- Rb₂NbSBr₅ in I4mm: r²SCAN+rVV10 ab-plane hole mass 2.4 mₑ, hole effective mass along the c axis 0.91 mₑ
- Ca₃Ir₂Si₃ in Cmcm: r2SCAN density of states at the Fermi energy 0.48 per eV per atom
- Ba₃IrCl₂ in C2/m, 193Ir Mössbauer spectrum: r²SCAN+rVV10 Ir IS vs. Ir metal 3.14 mm/s
- Er₃FeGe₃ in Cmcm: r2SCAN free-carrier plasma frequency 2.20 eV, Fermi velocity v_F (rms) 2.69 ×10⁵ m/s, bulk resistivity × electron mean free path 29.0 ×10⁻¹⁶ Ω m², lowest plasma frequency ω_p 1.87 eV, ω_p,max 2.56 eV, resistivity–mean free path product along the best axis 21.6 ×10⁻¹⁶ Ω m²